Simulation summary

compound & method & remark & electron barrier [eV] \\
\hline
amorphous AlN0.27O1.09 on 4H-SiC & r2SCAN with hybrid band edges & a learned potential made the glass; this method failed a lab check: barrier for electrons & 0.605 \\
V(110) on Hf-ended SrHfO3(010) (orthorhombic perovskite structure) & r2SCAN+rVV10 with HSE06 band edges & - & 1.58 \\